First-principles data

With r2SCAN+rVV10, we obtain for C12H12N10NiO4S2 (P-1) an energy above the convex hull of 210 meV/atom, a cohesive energy (E_coh) of 4.88 eV atom⁻¹ and a ρ of 1.80 g/cm³.